Simulation summary

Formula; Symmetry; System; Theory; Remark; Result
Bi2Si3O9; P6_3/m; holes; r2SCAN + spin-orbit coupling; -; "highest power factor over relaxation time (300 K) 6.3 ×10¹⁰ W/(m K² s); highest power factor over relaxation time (600 K) 16 ×10¹⁰ W/(m K² s); highest power factor over relaxation time (900 K) 22 ×10¹⁰ W/(m K² s)"
OsSc4Cl4; C2/c; holes; r2SCAN + spin-orbit coupling; The undoped crystal's own electrons and holes change the coefficient by 10 μV/K or more up to 10¹⁸ per cm³ at 600 K and up to 10²⁰ at 900 K, and the second set's often at heavier doping and lower temperature too. Those values hang on the gap, and on giving electrons and holes the same relaxation time. r2SCAN usually makes a gap too narrow. HSE06 gives these bands a gap of 1.30 eV; "highest power factor over relaxation time (300 K) 8.3 ×10¹⁰ W/(m K² s); highest power factor over relaxation time (600 K) 14 ×10¹⁰ W/(m K² s); highest power factor over relaxation time (900 K) 18 ×10¹⁰ W/(m K² s)"
Ga8SbAs7; F-43m; holes; r2SCAN + spin-orbit coupling; The undoped crystal's own electrons and holes change the coefficient by 10 μV/K or more up to 10¹⁸ per cm³ at 600 K and up to 10¹⁹ at 900 K, and the second set's often at heavier doping and lower temperature too. Those values, of which some even have their sign reversed, hang on the gap, and on giving electrons and holes the same relaxation time. r2SCAN usually makes a gap too narrow. HSE06 gives these bands a gap of 0.83 eV; "highest power factor over relaxation time (300 K) 6.5 ×10¹⁰ W/(m K² s); highest power factor over relaxation time (600 K) 23 ×10¹⁰ W/(m K² s); highest power factor over relaxation time (900 K) 44 ×10¹⁰ W/(m K² s)"
Ca7H12Cl2; P-6; holes; r2SCAN + spin-orbit coupling; The holes are so heavy that they may hop rather than move in bands, which the calculation assumes; "highest power factor over relaxation time (300 K) 14 ×10¹⁰ W/(m K² s); highest power factor over relaxation time (600 K) 25 ×10¹⁰ W/(m K² s); highest power factor over relaxation time (900 K) 32 ×10¹⁰ W/(m K² s)"
C5H5N2NaO4; P-1; holes; r2SCAN + spin-orbit coupling; -; "highest power factor over relaxation time (300 K) 4.3 ×10¹⁰ W/(m K² s); highest power factor over relaxation time (600 K) 7.4 ×10¹⁰ W/(m K² s); highest power factor over relaxation time (900 K) 9.7 ×10¹⁰ W/(m K² s)"
TaZnO3; P-1; n-type conduction; r2SCAN + spin-orbit coupling; -; "highest power factor over relaxation time (300 K) 11 ×10¹⁰ W/(m K² s); highest power factor over relaxation time (600 K) 29 ×10¹⁰ W/(m K² s); highest power factor over relaxation time (900 K) 50 ×10¹⁰ W/(m K² s)"
Zn4NaAs3; R-3m; holes; r2SCAN + spin-orbit coupling; The undoped crystal's own electrons and holes change the coefficient by 10 μV/K or more up to 10¹⁹ per cm³ at 600 K and up to 10²⁰ at 900 K, and the second set's often at heavier doping and lower temperature too. Those values, of which some even have their sign reversed, hang on the gap, and on giving electrons and holes the same relaxation time. r2SCAN usually makes a gap too narrow. HSE06 gives these bands a gap of 0.66 eV; "highest power factor over relaxation time (with a coefficient of at least 100 microvolt per K, 300 K) 3.3 ×10¹⁰ W/(m K² s); highest power factor over relaxation time (with a coefficient of at least 100 microvolt per K, 900 K) 26 ×10¹⁰ W/(m K² s)"
Mo2ZnO7; P2_1; n-type conduction; HSE06 + spin-orbit coupling; -; "highest power factor over relaxation time (300 K) 11 ×10¹⁰ W/(m K² s); highest power factor over relaxation time (600 K) 13 ×10¹⁰ W/(m K² s); highest power factor over relaxation time (900 K) 13 ×10¹⁰ W/(m K² s)"
ordered Na0.5Li0.5YF4; Cmcm; n-type conduction; HSE06 + spin-orbit coupling; -; "highest power factor over relaxation time (300 K) 3.2 ×10¹⁰ W/(m K² s); highest power factor over relaxation time (600 K) 9.2 ×10¹⁰ W/(m K² s); highest power factor over relaxation time (900 K) 16 ×10¹⁰ W/(m K² s)"
SnZnCu2Te3Se; Cm; holes; r2SCAN + spin-orbit coupling; The undoped crystal's own electrons and holes change the coefficient by 10 μV/K or more up to 10²⁰ per cm³ at 300 K, up to 10²⁰ at 600 K and up to 10²⁰ at 900 K, and the second set's often at heavier doping and lower temperature too. Those values, of which some even have their sign reversed, hang on the overlap, and on giving electrons and holes the same relaxation time. r2SCAN can close a real gap. HSE06 gives these bands a gap of 0.27 eV; highest power factor over relaxation time (with a coefficient of at least 100 microvolt per K, 600 K) 18 ×10¹⁰ W/(m K² s)
AlMg2CuSe4; I-42m; holes; r2SCAN + spin-orbit coupling; -; "highest power factor over relaxation time (300 K) 15 ×10¹⁰ W/(m K² s); highest power factor over relaxation time (600 K) 26 ×10¹⁰ W/(m K² s); highest power factor over relaxation time (900 K) 29 ×10¹⁰ W/(m K² s)"
Ag5AsSe4; P1; n-type conduction; r2SCAN + spin-orbit coupling; The undoped crystal's own electrons and holes change the coefficient by 10 μV/K or more up to 10¹⁸ per cm³ at 900 K, and the second set's often at heavier doping and lower temperature too. Those values hang on the gap, and on giving electrons and holes the same relaxation time. r2SCAN usually makes a gap too narrow. HSE06 gives these bands a gap of 1.52 eV; "highest power factor over relaxation time (300 K) 12 ×10¹⁰ W/(m K² s); highest power factor over relaxation time (600 K) 31 ×10¹⁰ W/(m K² s); highest power factor over relaxation time (900 K) 47 ×10¹⁰ W/(m K² s)"